Computed values

r2SCAN+rVV10 run on α-cristobalite SiO2(101) with 4.9 single silanols per nm², etch step (*O)SiF3 + HF(g) + HF(g) → *OH + HF(g) + SiF4(g) (HF breaking the last Si-O back bond, with a second HF as the proton's relay; once the site has reacted with 2 HF), 1.63 nm² cell finished: O-H distance of the newly formed bond in the product = 0.96 Å